cinnabar-type HgSe (P3_221); DFT (r2SCAN); magnetic moment 0.0 μB/atom
MgPd2Sn2 (Pmmn); DFT (r2SCAN); magnetic moment 0.0 μB/atom